Simulation summary

amorphous-phase In2O3, In atom (neighbours O at 2.10, 2.11 and 2.19 Å; H at 1.87 and 1.91 Å; nearest metal In at 3.16 Å; 1.87 Å from the defect) at an O vacancy holding two H (charge 0; as two H on metals; the missing O was bonded to 4 In; nearest metals In at 2.1 Å, In at 2.2 Å, In at 2.4 Å, In at 2.9 Å and In at 3.9 Å) | r2SCAN meta-GGA (remark: not checked against measurements; a learned potential made the glass; with the core hole its sign may differ) | initial-state In 1s binding-energy shift (relative to its element's mean in the defect-free film): 0.57 eV | initial-state In 1s binding-energy shift (relative to the same atom without the defect): 0.21 eV
amorphous In-Ga-Zn oxide (In:Ga:Zn = 3:1:1), In atom (bonded to 6 O; 3.54 Å from the defect) (the lower in shift of 2 such) at an O vacancy with one H 2.1 Å away (charge -1; as H on metal; the missing O was bonded to 1 In and 3 Zn; the metals nearest to the vacant site are Zn at 1.6 Å, Zn at 1.9 Å, In at 2.0 Å, Zn at 2.7 Å and Zn at 3.3 Å) | r2SCAN meta-GGA (remark: not checked against measurements; a learned potential made the glass; it may ionize in a larger cell; metals trap two of the electrons, and in HSE06 such forms are almost never as stable as charge +1; without the cell's charged background, about 0.2 eV higher per unit of positive charge; with the core hole its sign may differ) | initial-state In 1s binding-energy shift (relative to its element's mean in the defect-free film): -0.21 eV | initial-state In 1s binding-energy shift (relative to the same atom without the defect): -0.18 eV
amorphous 5:1:3 indium-gallium-zinc oxide, In atom (bonded to 5 O; 3.57 Å from the defect) at interstitial H (charge -1; as a hydroxyl; nearest metals Zn at 2.6 Å, In at 2.6 Å, Ga at 2.6 Å, Zn at 2.6 Å and Ga at 2.7 Å) | r2SCAN meta-GGA (remark: not checked against measurements; a learned potential made the glass; it may ionize in a larger cell; metals trap two of the electrons, and in HSE06 such forms are almost never as stable as charge +1; includes a lasting rearrangement of the glass; without the cell's charged background, about 0.2 eV higher per unit of positive charge; with the core hole its sign may differ) | initial-state In 1s binding-energy shift (relative to its element's mean in the defect-free film): 0.45 eV | initial-state In 1s binding-energy shift (relative to the same atom without the defect): 0.11 eV
amorphous indium-gallium oxide (1:2 In:Ga), In atom (bonded to 5 O; to 6 O without the defect; 3.42 Å from the defect) at interstitial H (charge +1; as a hydroxyl; nearest metals Ga at 2.3 Å, Ga at 2.4 Å, In at 2.8 Å, Ga at 3.0 Å and Ga at 3.0 Å) | r2SCAN meta-GGA (remark: not checked against measurements; a learned potential made the glass; without the cell's charged background, about 0.2 eV higher per unit of positive charge; with the core hole its sign may differ) | initial-state In 1s binding-energy shift (relative to its element's mean in the defect-free film): 0.28 eV | initial-state In 1s binding-energy shift (relative to the same atom without the defect): 0.06 eV
amorphous indium-gallium oxide (1:1 In:Ga), In atom (bonded to 5 O; 3.50 Å from the defect) at an O vacancy with one H 2.1 Å away (charge -1; as H on metal; the missing O was bonded to 1 In and 2 Ga; the metals nearest to the vacant site are Ga at 1.4 Å, In at 1.7 Å, Ga at 2.5 Å, Ga at 3.4 Å and Ga at 3.4 Å) | r2SCAN meta-GGA (remark: not checked against measurements; a learned potential made the glass; the structure isn't a minimum in HSE06; metals trap two of the electrons, and in HSE06 such forms are almost never as stable as charge +1; without the cell's charged background, about 0.2 eV higher per unit of positive charge; with the core hole its sign may differ) | initial-state In 1s binding-energy shift (relative to its element's mean in the defect-free film): -0.33 eV | initial-state In 1s binding-energy shift (relative to the same atom without the defect): -0.21 eV
amorphous indium-zinc oxide (2:1 In:Zn), In atom (neighbours O at 2.03, 2.06, 2.09 and 2.10 Å; nearest metal Zn at 2.94 Å; 3.07 Å from the defect) at interstitial H (charge +1; as a hydroxyl; nearest metals In at 2.6 Å, In at 2.7 Å, In at 3.0 Å, In at 3.1 Å and In at 3.1 Å) | r2SCAN meta-GGA (remark: not checked against measurements; a learned potential made the glass; includes a lasting rearrangement of the glass; without the cell's charged background, about 0.2 eV higher per unit of positive charge; with the core hole its sign may differ) | initial-state In 1s binding-energy shift (relative to its element's mean in the defect-free film): -0.07 eV | initial-state In 1s binding-energy shift (relative to the same atom without the defect): 0.35 eV
amorphous indium-zinc oxide (5:1 In:Zn), In atom (bonded to 6 O; 2.99 Å from the defect) at interstitial H (charge -1; as a hydroxyl; nearest metals Zn at 2.5 Å, In at 2.6 Å, In at 2.9 Å, In at 2.9 Å and In at 3.0 Å) | r2SCAN meta-GGA (remark: not checked against measurements; a learned potential made the glass; it may ionize in a larger cell; metals trap two of the electrons, and in HSE06 such forms are almost never as stable as charge +1; without the cell's charged background, about 0.2 eV higher per unit of positive charge; with the core hole its sign may differ) | initial-state In 1s binding-energy shift (relative to its element's mean in the defect-free film): -0.46 eV | initial-state In 1s binding-energy shift (relative to the same atom without the defect): 0.09 eV
amorphous In-Zn oxide (In:Zn = 1:2), In atom (bonded to 4 O; to 5 O without the defect; 2.33 Å from the defect) at an O vacancy (charge +2; the missing O was bonded to 2 In and 2 Zn; nearest metals In at 2.2 Å, Zn at 2.2 Å, In at 2.3 Å, Zn at 2.8 Å and Zn at 3.4 Å) | r2SCAN meta-GGA (remark: not checked against measurements; a learned potential made the glass; without the cell's charged background, about 0.2 eV higher per unit of positive charge; with the core hole its sign may differ) | initial-state In 1s binding-energy shift (relative to its element's mean in the defect-free film): 0.60 eV | initial-state In 1s binding-energy shift (relative to the same atom without the defect): 0.35 eV